Simulation summary

Task: estimate the CHGNet 0.3.0 (machine-learned potential) result for triclinic CuF6Sn (P-1) (-4.5% uniaxial strain along [010]).
Answer: lowest optical phonon at the zone centre (negative if imaginary) 78.59 cm⁻¹

Q: What does DFT (PBEsol) give for trigonal NiRu2 (P-3m1)?
A: The lowest optical phonon at the zone centre (negative if imaginary) is 110.5 cm⁻¹, the resistivity from phonons at 300 K (in the basal plane) is 12.96 μΩ cm, the resistivity from phonons at 300 K (along c) is 20.10 μΩ cm, the electron-phonon coupling constant λ is 0.684 and the electrons' mean free path at 300 K is 3.502 nm.

Task: estimate the r2SCAN meta-GGA result for orthorhombic As2BaMgSr (Cmc2_1) (at 1 GPa).
Answer: lowest optical phonon at the zone centre (negative if imaginary) 65.08 cm⁻¹, mean electronic relative permittivity 7.768 and long-wavelength refractive index (mean over directions) 2.787

Q: What does r2SCAN+D3(BJ) give for As3P (P-1)?
A: The lowest optical phonon at the zone centre (negative if imaginary) is 71.96 cm⁻¹.

Q: What does N12 give for tetragonal Ba2IrNZn (P4/mmm) (+1% uniaxial strain along [110])?
A: The lowest optical phonon at the zone centre (negative if imaginary) is -42.02 cm⁻¹.

Task: estimate the PET-OMat-S (machine-learned potential) result for V3Mo2 (R-3m) (-0.75% uniaxial strain along [0001]).
Answer: lowest optical phonon at the zone centre (negative if imaginary) 196.7 cm⁻¹

Q: What does r2SCAN+D3(BJ) give for rhombohedral Hf2Se6Ti (R-3) (+3% biaxial strain in the (0001) plane, other dimensions held)?
A: The lowest optical phonon at the zone centre (negative if imaginary) is 53.95 cm⁻¹.

Q: What does r2SCAN+rVV10 give for monoclinic C2N2NiSSe (Cm) (-1.5% uniaxial strain along [010])?
A: The lowest optical phonon at the zone centre (negative if imaginary) is 116.1 cm⁻¹.

Task: estimate the SevenNet-0 (machine-learned potential) result for tetragonal Ba2F2OSe2V2 (I4/mmm) (+1.5% uniaxial strain along [100]) (remark: not the ground state).
Answer: lowest optical phonon at the zone centre (negative if imaginary) -188.3 cm⁻¹

Task: estimate the HSE06 hybrid DFT result for tetragonal Ag3Cl4Cu (I-42m) (+3.6% biaxial strain in the (100) plane).
Answer: lowest optical phonon at the zone centre (negative if imaginary) 26.59 cm⁻¹

Q: What does PET-OMAD-S (machine-learned potential) give for tetragonal BaNiSn3 (I4mm) (-2% biaxial strain in the (001) plane)?
A: The lowest optical phonon at the zone centre (negative if imaginary) is 73.18 cm⁻¹.

Q: What does DFT (PBEsol) give for tetragonal Cu8NiPt (P4/m)?
A: The lowest optical phonon at the zone centre (negative if imaginary) is 116.1 cm⁻¹.

Q: What does DFT (PBEsol) give for cubic AgCl6Cs2Rh (Fm-3m)?
A: The lowest optical phonon at the zone centre (negative if imaginary) is 53.09 cm⁻¹.

Task: estimate the r2SCAN+D3(BJ) result for rhombohedral sodium zirconium chloride (R-3).
Answer: lowest optical phonon at the zone centre (negative if imaginary) 43.29 cm⁻¹

Task: estimate the r2SCAN meta-GGA result for chalcostibite CuSbS2 (Pnma) (-1.6% uniaxial strain along [010]).
Answer: lowest optical phonon at the zone centre (negative if imaginary) 36.12 cm⁻¹

Task: estimate the DFT-LDA result for tetragonal As3Ga6P2Sb (P-4m2) (+3% biaxial strain in the (001) plane).
Answer: lowest optical phonon at the zone centre (negative if imaginary) 44.24 cm⁻¹

Q: What does SOGGA give for monoclinic Al3BNP3 (Cm)?
A: The lowest optical phonon at the zone centre (negative if imaginary) is 91.45 cm⁻¹.

Task: estimate the r2SCAN meta-GGA result for tetragonal AuNbZr2 (P4/mmm).
Answer: lowest optical phonon at the zone centre (negative if imaginary) 99.68 cm⁻¹

Q: What does MACE-MPA-0 (machine-learned potential) give for rhombohedral Pb3Se2Sn2Te3 (R3m) (-2.4% uniaxial strain along [1-100], other dimensions held)?
A: The lowest optical phonon at the zone centre (negative if imaginary) is 30.01 cm⁻¹.

Q: What does PET-OMat-S (machine-learned potential) give for SrPb5Te6 (C2/m)?
A: The lowest optical phonon at the zone centre (negative if imaginary) is 20.66 cm⁻¹.

Q: What does PET-OMat-S (machine-learned potential) give for orthorhombic GaNb (Cmcm)?
A: The lowest optical phonon at the zone centre (negative if imaginary) is 84.00 cm⁻¹.

Q: What does r2SCAN meta-GGA give for hexagonal Hg3Pt2Sr (P6/mmm) (+2.25% shear strain between [0001] and [11-20])?
A: The lowest optical phonon at the zone centre (negative if imaginary) is 10.18 cm⁻¹.

Q: What does DFT (PBEsol) give for trigonal C6Mo3Si2Ti (P3m1) (+1.5% uniaxial strain along [0001])?
A: The lowest optical phonon at the zone centre (negative if imaginary) is 43.41 cm⁻¹.

Task: estimate the DFT (PBEsol) result for trigonal CoO6PbRu (P312) (at 8 GPa) (remark: doubtful).
Answer: lowest optical phonon at the zone centre (negative if imaginary) 51.96 cm⁻¹